At the Slack's formula on r2SCAN's elastic constants level, InSb(P2O7)2 (space group Pna21) shows a phonon thermal conductivity at T = 300 K (Slack model) of 3.55 W/(m·K). According to Slack's formula on r2SCAN's elastic constants, monoclinic Ca2 O6 Sb1 Sc1 (space group P2_1/c, #14) has a phonon thermal conductivity at T = 300 K (Slack model) of 13.17 W/(m·K). At the Slack's formula on r2SCAN's elastic constants level, CaCl2-type platinum(IV) oxide shows a phonon thermal conductivity at T = 300 K (Slack model) of 11.5 W/(m·K). According to Slack's formula on r2SCAN+U's elastic constants, monoclinic Ag1 Mn1 O2 (space group C2/m, #12) has a phonon thermal conductivity at T = 300 K (Slack model) of 2.62 W/(m·K). At the Slack's formula on r2SCAN's elastic constants level, trigonal ordered Ga0.5Al0.5N (space group P3m1, #156) shows a phonon thermal conductivity at T = 300 K (Slack model) of 56.0 W/(m·K). At the Slack's formula on r2SCAN's elastic constants level, triclinic Hf3 Lu4 O12 (space group P-1, #2) shows a phonon thermal conductivity at T = 300 K (Slack model) of 6.3 W/(m·K). According to Slack's formula on r2SCAN's elastic constants, HfSi2O6 (space group C2/c) has a phonon thermal conductivity at T = 300 K (Slack model) of 7.3 W/(m·K). According to Slack's formula on r2SCAN+rVV10's elastic constants, tetragonal Ag1 As1 In2 S2 (space group I-4m2, #119) has a phonon thermal conductivity at T = 300 K (Slack model) of 1.1 W/(m·K).